crystal; symmetry; method; volume per atom [Å³ per atom]
TiHfSnPbO6; F-43m; GGA-PBEsol; 12.8